Computed values

- monoclinic gallium(III) oxide, oxygen-site phosphorus (P_{O}), on the 4i site with 3 Ga neighbours at a mean 1.87 Å: r²SCAN Bader charge of the P atom in charge state +7 3.91 e, Bader charge of the P atom in charge state +5 3.90 e